r2SCAN gives vacancy-compensated Sc-doped Pca2₁ ZrO2, Sc on 6.25% of cation sites and vacancies on 1.56% of O sites (film orientation (111), -3% biaxial strain, Zr30Sc2O63 simulation cell, one quasi-random structure) (remark: not checked against measurements) a calculated band gap Eg (counting any defect levels) of 3.8 eV.